CsIn₃Bi (P4/nmm, No. 129); r2SCAN+rVV10; density 6.71 g/cm³; energy above competing phases 100 meV/atom; cohesive energy 2.44 eV/atom; states at Fermi level 0.57 per eV per atom
PbBi (P4/mmm, No. 123); DFT (PBEsol); density 11.36 g/cm³; states at Fermi level 0.52 per eV per atom
GeAsP (Pmc2₁, No. 26); r2SCAN+rVV10; density 4.16 g/cm³; energy above competing phases -2 meV/atom; cohesive energy 3.60 eV/atom
RbMoO₃ (Pm3̄m, No. 221); r2SCAN meta-GGA; density 6.11 g/cm³; energy above competing phases 101 meV/atom; cohesive energy 5.10 eV/atom; states at Fermi level 0.22 per eV per atom